We ran r2SCAN on HSE06 geometries on interstitial C in zinc-blende GaAs (space group F-43m) (charge 0, spin 1, about Cs symmetry, nucleus: Ga with 1 C at 1.97 Å and 3 As at 2.43 to 2.54 Å, 1.97 Å from the atom with the most spin, the lower in isotropic coupling's size of 2 such) and found that its site spin magnetisation (Voronoi-cell integration) is 0.019 electrons.

When wurtzite GaN with 8.33% of the anions replaced by As (unstressed, Ga$_{48}$N$_{44}$As$_4$ simulation cell, collective (uniform) polarization switching through a layered hexagonal intermediate structure) is calculated with GGA-PBEsol (remark: the same calculation in r2SCAN+rVV10 missed its lab check; real films switch at far lower fields), the intrinsic coercive field from the maximum slope of the switching path, forward is 37.1 MV/cm and the intrinsic E$_c$ from the steepest slope of the path (backward) is 37.2 MV/cm.

We ran r2SCAN on HSE06 geometries on the vacancy-vacancy pair (V$_\text{C}$–V$_\text{Si}$) in 4H-SiC (space group #186) (4H, charge state +1, S = 3/2, hexagonal C and Si sites (hh), approximately C_3v symmetry) (remark: such values missed their lab check; a state with opposed spins is lower; not HSE06's ground state; not corrected for spin contamination) and found that its electron spin dipole-dipole part of the fine-structure parameter D is 1518 MHz and its magnitude of the transverse zero-field splitting from dipolar spin-spin coupling alone is 0.00 MHz.

We ran rev-vdW-DF2 on loss of one Cl atom from adsorbed AlH(CH$_3$)$_2$Cl to the surface, forming AlH(CH$_3$)$_2$* and Cl*, on Al-terminated CuAl$_2$(001) (θ phase) (remark: this method puts whole depositions too far uphill; an adsorbate has partly split) and found that its Δ$_r$E for separately adsorbed species is 0.10 eV.

We ran ωB97M-V without VV10//ωB97X-D3(BJ) on gaseous GaH2(NH3) (name: amminedihydridogallium) and found that its dipole moment is 4.82 D.

We ran r²SCAN on an O atom (bonded to 2 Ga and 1 Zn; 3.45 Å from the defect) at an O vacancy (charge +2; the missing O was bonded to 1 Ga and 2 Zn; nearest metals Zn at 2.4 Å, Zn at 2.6 Å, Ga at 2.8 Å, Ga at 3.4 Å and Ga at 3.4 Å) in amorphous oxide with a metal composition of In:Ga:Zn = 1:3:2 (remark: not checked against measurements; a learned potential made the glass; without the cell's charged background, about 0.2 eV higher per unit of positive charge; with the core hole its sign may differ) and found that its initial-state oxygen 1s core-electron binding energy minus its mean value in the film without defects is 0.33 eV and its change in the atom's initial-state O 1s binding energy on introducing the defect is 0.32 eV.

When the Al-F pair (Al$_\text{Ga}$–F$_\text{N}$) in GaN (q = +2) is calculated with r²SCAN (remark: such values missed their lab check, which had only other elements), the Ga 2p ΔBE (initial state, defective minus perfect crystal, 2-atom average at 2.8 Å from the defect center) is 1.61 eV, the Ga 2p E$_B$(defective) − E$_B$(pristine) in the initial-state picture for an atom 2.9 Å from the defect centre is 1.57 eV, the Ga 2p E$_B$(defective) − E$_B$(pristine) in the initial-state picture for an atom 3.0 Å from the defect centre is 0.80 eV, the Ga 2p ΔBE (initial state, defective minus perfect crystal, 2-atom average at 3.3 Å from the defect center) is 0.67 eV, the Ga 2p ΔBE (initial state, defective minus perfect crystal, 2-atom average at 3.7 Å from the defect center) is 0.60 eV and the Ga 2p ΔBE (initial state, defective minus perfect crystal, 2-atom average at 3.9 Å from the defect center) is 0.60 eV.

When Cl_O in amorphous In-Ga oxide (In:Ga = 1:2) (on a threefold-coordinated O site with Ga neighbors at 1.86, 1.87 and 2.06 Å in the pristine host) is calculated with DD-PBE0 (remark: a learned potential made the glass; not checked against measurements; one site in one model; includes a lasting rearrangement of the glass), the (+/-) CTL below the CBM is -0.43 eV.

When the electron-induced heterolysis NiBr(NH$_2$) → NiBr⁺ + NH$_2$⁻ in the gas phase is calculated with ωB97M-V//ωB97X-D3(BJ) (remark: not checked against measurements; a ground state's spin is unsure), the thermochemical threshold E$_{th}$(0 K) is 11.29 eV.

We ran HSE on an added N atom (bonded to 1 H at 1.03 Å, 1 O at 1.30 Å and 1 Ga at 1.97 Å; 1.4 Å into the amorphous In3GaZn2O8 from the interface) at an O vacancy with added NH (charge +3; spin moment 1 μB; 1.0 Å into the amorphous In3GaZn2O8 from the interface) in a stack of Al$_2$O$_3$ on In$_3$GaZn$_2$O$_8$ (both amorphous) (remark: one small model of the interface; includes a wider rearrangement of the stack; atoms move off their sites) and found that its IAO partial charge on N in the ground state is -0.20 e.

When gaseous HCl (name: hydrogen chloride) is calculated with ωB97X-D3(BJ), the zero-point energy correction is 0.188 eV and the harmonic vibrational frequency is 3029 1/cm.

When cleavage of the SiH(CO)–H bond in gas-phase SiH$_2$(CO) is calculated with PBE0-D3(BJ)//ωB97X-D3(BJ) (remark: not checked against measurements), the bond cleavage energy at 0 K is 2.83 eV.

We ran r2SCAN+rVV10 on the band of the symmetric Hf-Cl stretch of Cl bonded to Hf (mixed with the motion of the slab's own bonds; one mode per cell) at the reacting site after the step O-H* + HfCl4 → O-HfCl3* + HCl on hydroxylated MgO(111), with 13.1 bridging OH per nm² (slab model with a cell area of 0.9 nm²) (remark: the product may have lower forms; less sure, as it couples to atoms that were held) and found that its participation of the named motion in the band is 45 %.

When the reaction Ti(CH3CH(CH3)O)3N* → Ti(CH3CH(CH3)O)2N* + CH3CH(CH3)O* on N/Ti-terminated TiN(100) is calculated with harmonic transition-state theory on r2SCAN+rVV10//rev-vdW-DF2 (remark: the same calculation in rev-vdW-DF2 missed its lab check on barriers), the log10 of the rate constant of the forward reaction in s⁻¹ at 200 °C is 0.2, the log10 of the rate constant of the forward reaction in s⁻¹ at 300 °C is 2.4, the log10 of the rate constant of the forward reaction in s⁻¹ at 400 °C is 4.0 and the log10 of the reverse rate coefficient in s⁻¹ per surface site at 300 °C, for unit coverages of the reacting species is 8.1.

We ran r²SCAN on a Ga atom (bonded to 4 O; 2.48 Å from the defect) at an O vacancy (charge +2; the missing O was bonded to 3 In and 1 Ga; nearest metals In at 1.7 Å, Ga at 2.5 Å, In at 2.5 Å, In at 2.6 Å and Zn at 3.0 Å) in low-density amorphous InGaZnO$_4$ (5.53 g/cm³) (remark: not checked against measurements; a learned potential made the glass; includes a lasting rearrangement of the glass; without the cell's charged background, about 0.2 eV higher per unit of positive charge; with the core hole its sign may differ) and found that its initial-state gallium 1s core-electron binding energy minus its mean value in the film without defects is -0.09 eV and its change in the atom's initial-state Ga 1s binding energy on introducing the defect is 0.16 eV.

When a regular O atom (as a self-trapping site) near the interface of amorphous HfO2 on amorphous SiO2 (0.3 Å into the amorphous HfO2 from interface 1, at a site bonded to 1 Hf + 1 Si, Fermi level at the VBM of amorphous HfO2) is calculated with HSE (remark: one site in one model; not checked against measurements), the E$_{form}$ in charge state q = 0, referenced to the as-built neutral configuration is 0.00 eV.